DFT results

| Compound | Symmetry | Functional | Result |
|---|---|---|---|
| YScAsTe | R3m | SevenNet-0 (machine-learned potential) | elastic stiffness constant C$_{44}$ 28.65 GPa; Hill-averaged Poisson ratio 0.306; longitudinal wave speed c$_L$ in a polycrystal 4.266 km/s; transverse sound velocity v$_t$ of the polycrystalline aggregate 2.257 km/s; θ$_D$ from elastic constants 255.9 K |
| YScAg4 | P4/mmm | PET-OMAD-S (machine-learned potential) | elastic stiffness constant C$_{44}$ 47.29 GPa; Hill-averaged Poisson ratio 0.325 |